rev-vdW-DF2 predicts that the reaction SiH4* + Cl* → SiH3* + HCl* on Si-terminated PtSi(011) (axes b < a < c) precovered with 6.3 Cl per nm² (1.58 nm² cell) (remark: this method missed its lab check on clean surfaces' barriers; the surface itself rearranges; only an estimate, as no saddle converged) has an ETS − E(separately adsorbed products) of 0.80 eV. DD-PBE0 on HSE06 geometries predicts that substitutional lead on the zinc site (Pb_Zn) in wurtzite ZnO in P63mc (charge +1, spin 1/2, about C3v symmetry, nucleus: O with 4 Zn at 1.98 to 2.02 Å, 3.16 Å from the atom with the most spin) has a ¹⁷O isotropic hyperfine coupling constant of -3.21 MHz, an axial component of the ¹⁷O hyperfine tensor, (A∥ − A_iso)/2 of -1.80 MHz, an electric quadrupole interaction constant eQV_zz/h of O-17 of 0.39 MHz and a N↑ − N↓ in the atom's Voronoi cell of 0.010 electrons. LDA on PBEsol geometries predicts that lanthanum atoms randomly occupying aluminum lattice sites in LaAl2 in Fd-3m (5.9 per 100 lattice sites, or 9% of the Al sites) (remark: from only two cells) has a g(EF), electronic density of states per atom at the Fermi level of 0.67 states/(eV atom). r²SCAN+rVV10 gives the reaction Si-O + HCl → Si-Cl + H-O of one molecule with one Si-O bond in amorphous phase of Al2SiO5 (at one 1.63 Å bond picked as typical, with the attacked Si bonded to 4 O, and the leaving O to 2 Si at an angle of 137° to the bond) (remark: this method missed its lab check on reaction energies; a learned potential made the glass; other bonds change too; the search is unsure in glasses with a metal; includes a lasting rearrangement of the glass) a ΔEr with respect to the isolated gas molecule and the empty glass host (exothermic if < 0) of 1.30 eV. HSE06-D3(BJ)//r²SCAN+rVV10 gives the reaction Sc(NMe2)2* + F* + Ga(NMe2)3(g) → Sc(NMe2)3* + GaF(NMe2)2(g) at a top Sc atom (originally bonded to 6 F) on sixfold-coordinated site on ScF3(100) (1.62 nm² cell) (remark: not checked against measurements; a state may be metastable) a ΔE_uptake of the ligand of 1.49 eV. r2SCAN gives an In atom (with a share of the trapped electrons; neighbours O at 2.18, 2.18 and 2.24 Å; nearest metal Zn at 2.56 Å; 1.91 Å from the defect) at an O vacancy holding one H (charge -1; as H on metal; the missing O was bonded to 2 In and 2 Zn; nearest metals Zn at 1.9 Å, In at 1.9 Å, Zn at 2.4 Å, In at 2.6 Å and Zn at 3.0 Å) in non-crystalline In-Zn oxide of metal composition In:Zn = 1:2 (remark: not checked against measurements; a learned potential made the glass; it may ionize in a larger cell; metals trap two of the electrons, and in HSE06 such forms are almost never as stable as charge +1; without the cell's charged background, about 0.2 eV higher per unit of positive charge; with the core hole its sign may differ) an initial-state In 1s core-level shift (CLS) from the mean In binding energy in the defect-free film of 0.12 eV and a ΔEB(In 1s, initial state) with respect to the same site in the defect-free cell of 0.23 eV. DD-PBE0 on HSE06 geometries predicts that substitutional chromium (Cr_Ge) in diamond-cubic Ge in Fd-3m (at the measured lattice, charge -1, spin 3/2, about C3v symmetry) (remark: may be spin-contaminated; sensitive to the k-mesh) has a net spin magnetization summed over all Cr sites of 3.41 electrons and a net spin magnetization summed over all Ge sites of -0.41 electrons. r²SCAN+rVV10 predicts that the reaction Zn-O + H2 → Zn-H + H-O of one molecule with one Zn-O bond in amorphous phase of ZnSnO3 (at one 2.07 Å bond picked for a low transition state, with the attacked Zn bonded to 4 O, and the leaving O to 3 Zn and 1 Sn at angles of 97°, 111° and 125° to the bond) (remark: not checked against measurements; a learned potential made the glass; other bonds change too; the search is unsure in glasses with a metal; includes a lasting rearrangement of the glass) has an energy of the molecular precursor state relative to the gas-phase molecule plus the empty glass of 0.42 eV. HISS predicts that In_Al point defect close to the interface of amorphous Al2O3 on amorphous InGa3Zn2O8 (0.0 Å into the amorphous InGa3Zn2O8 from interface 2, at a site bonded to 4 O) (remark: one site in one model; a metastable level in HSE06; involves a charge at which the stack's own anions bond to each other; not converged with the cell's size; the same calculation in HSE06 missed its lab check) has a Fermi level above the amorphous InGa3Zn2O8 VBM at which charge states +2 and +1 have equal formation energy of 1.74 eV. r²SCAN molecular dynamics gives the recoil ejection of Si from the surface of H-terminated Si0.5Ge0.5(100)-(2×1) (one H per dimer atom) (kick along the outward normal to the Si atom, which has 3 Si-Ge and 1 Si-Si bonds to the surface and lies 2.69 Å below the highest atom, 1.22 nm² cell at 0 K, one trajectory after a recoil of 11.6 eV) a net potential-energy increase ΔEp after 6.16 fs of 1.48 eV, a net potential-energy increase ΔEp after 13.05 fs of 3.62 eV, a net potential-energy increase ΔEp after 19.52 fs of 4.13 eV, a net potential-energy increase ΔEp after 27.62 fs of 4.45 eV, a net potential-energy increase ΔEp after 36.2 fs of 5.28 eV and a net potential-energy increase ΔEp after 45.46 fs of 6.33 eV. LDA on r²SCAN+rVV10 geometries predicts that a P4mm KNbO3(001) ferroelectric capacitor with LaO-terminated LaNiO3(001) top and bottom electrodes in short circuit (17 cation planes thick, ending in NbO2, cubic perovskite LaNiO3 strained to fit the film, started as one domain, polarity named as it started) (remark: not checked against measurements; the film split into two opposed domains, so its polarization and field are only means; sensitive to the k-mesh; carriers spilled into the film in r2SCAN+rVV10, so barriers and fields reflect a pinned band edge, not the interface; rough, as the potential in the film isn't linear) has an out-of-plane electric field in the film (negative when opposite to the polarization) of -0.1 MV/cm. LAK on r²SCAN geometries gives an O atom (neighbours In at 2.11 Å (which has 5 O), In at 2.19 Å (6 O), In at 2.31 Å (6 O), In at 2.34 Å (6 O), In at 2.62 Å (6 O); 2.44 Å from the defect) at an O vacancy (charge +2; the missing O was bonded to 3 In; nearest metals In at 2.2 Å, In at 2.3 Å, In at 2.4 Å, In at 3.1 Å and In at 3.2 Å) in In2O3 (amorphous) (remark: such values missed their lab check; a learned potential made the glass; the sign means little, as η is near 1) a ¹⁷O NMR quadrupolar coupling parameter C_Q of 2.11 MHz and an electric-field-gradient (EFG) asymmetry η of 0.84. r²SCAN+rVV10 on rev-vdW-DF2 geometries gives an ordered monolayer of the alcohol C10H5F17O (R-OH → RO* + ½ H2, R = 1H,1H,2H,2H-perfluorodecyl) on pristine Ni(111) (2.4 molecules per nm², 1 per cell) (remark: not checked against measurements) a ΔE_rxn per molecule (vs uncoated surface + gas, negative if favourable) of -1.75 eV and a bare-surface work function Φ0 of 5.01 eV. LAK on r²SCAN geometries gives an O atom (bonded to 1 In and 2 Zn; 3.53 Å from the defect) at an O vacancy (charge +2; the missing O was bonded to 1 In and 2 Zn; nearest metals Zn at 1.9 Å, Zn at 2.2 Å, Zn at 2.6 Å, In at 3.0 Å and In at 3.4 Å) in amorphous In-Ga-Zn oxide (In:Ga:Zn = 1:1:4) (remark: such values missed their lab check; a learned potential made the glass) a ¹⁷O NMR quadrupolar coupling parameter C_Q of 4.36 MHz. BEEF-vdW on rescaled rev-vdW-DF2 geometries gives Nb in place of one Mo atom 2.3 Å below the Mo/Si-terminated tetragonal MoSi2(110) surface (remark: the same calculation in rev-vdW-DF2 missed its lab check on pure metals) an E_sub (Nb replacing Mo, solid Nb and Mo as references) of 0.21 eV and an energy of segregation from the corresponding site 4.6 Å deep to this site (negative if favorable) of -0.01 eV. PBEsol ΔSCF on r²SCAN geometries predicts that Hf on Ga's site next to Li on Ga's site in β-Ga2O3 in C2/m (charge -1, on the Ga site with 6 O at 1.94 to 2.07 Å, atom: Hf with 6 O at 1.94 to 2.24 Å, part of the defect) (remark: such values missed their lab check, which had only other elements; the frozen core may make Hf's shifts 10 to 20% too large) has a Hf 4f binding energy minus that of hafnium substituting for gallium in charge state +1 of -1.05 eV. r²SCAN+rVV10 gives anatase TiO2(001) after O-to-Cl exchange of 5.5 O atoms/nm² (2 Cl per O removed), starting from the clean surface (1.28 nm² cell) (remark: a rebuilt layer, which a real surface needn't reach; the starting surface has a lower form) a number of cleaved back bonds in the supercell of 3. ωB97M-V/SMD//B3LYP-D4 gives the transition state in the aqueous oxidation of the Ge-H bond of Ge(GeH3)3-H (a cluster model of germanium) by H2O2 with F⁻ (3 further explicit waters, etchant at 1 mol/L, its parts already together, one-step oxidation; at this point: Ge-O forms, H-O forms, Ge-H breaks, O-O breaks and H transfer) (remark: probably too high, as this functional overestimates saddles with a long O-O bond) a Ge–H(leaving group) Wiberg bond index of 0.63, a net atomic charge of the germanium centre from intrinsic atomic orbitals of 0.07 e, a charge of the departing H atom in the intrinsic atomic orbital basis of 0.05 e and a Wiberg index for the partially formed Ge-O bond of 0.12. r2SCAN gives C at the Σ3 (111)[1-10] symmetric tilt grain boundary (coherent twin) in fcc Ir (interstitial, 5.21 solute atoms per nm²) (remark: the solute's site lies off the boundary plane) a minimum C-Ir internuclear distance of 2.04 angstrom, a Bader charge of the C solute of -0.66 e and a dilation normal to the GB plane relative to the clean GB of 0.29 angstrom. HSE06 on r²SCAN+rVV10 geometries gives polar orthorhombic (Pca21) ZrO2 with La on 6.25% of the cation sites and compensating vacancies on 1.56% of the O sites ((111) film at -3% biaxial strain, one quasi-random Zr30La2O63 cell, uniform polarization reversal with the polar and spacer layers swapping roles) a calculated energy band gap (at the transition state) of 4.89 eV. r2SCAN predicts that Mn replacing Ni at the Σ3 (111)[1-10] symmetrical tilt grain boundary in C1 NiSi2 (most stable site, one solute atom per 0.88 nm²) has a closest Mn-Si separation at the solute atom of 2.40 angstrom, a Bader charge of the Mn solute of 0.13 e, a local magnetic moment of the Mn solute from Hirshfeld analysis of 2.46 Bohr magnetons and a Voronoi atomic volume of segregated Mn of 14.8 Å^3. ωB97M-V//r²SCAN+rVV10 gives O2 adsorbed on fluorinated bixbyite Y2O3(111) with 9.3 F per nm² (coverage 0.52 per nm², intact) (remark: not checked against measurements; one of several forms of this termination) an adsorbate binding energy Eb (more negative = stronger binding) of -0.17 eV. PBEsol gives Cu4La5As4O4Cl2 in I4/mmm (r2SCAN structure) a ρ₀λ product along a (constant mean free path approximation) of 36.4 ×10⁻¹⁶ Ω m², a ρ₀λ product along c (constant mean free path approximation) of 666000 ×10⁻¹⁶ Ω m² and a resistivity × mean free path (constant MFP, based on direction-averaged conductivity) of 54.7 ×10⁻¹⁶ Ω m². HSE06 predicts that Si on Hf's site next to Si on Hf's site in monoclinic HfO2 in P21/c (in its lowest form at each charge) (remark: the supercell may bias an open shell's anisotropy; it may have changed its form; not checked against measurements) has a (+1/0) charge transition level above the VBM at -2% biaxial strain in the (001) plane of 0.952 eV.